Computed values

## Mo [Im-3m], W-F pair (W on Mo's site and F off-centre on a vacant Mo site), 108-site supercell, 2.35 Å apart, on lattice sites 2.73 Å apart, sharing 1 host neighbour, F beside 4 Mo
r²SCAN results
shortest F-Mo interatomic distance: 2.19 Å
distance of the fluorine atom from its nominal lattice position: 1.03 Å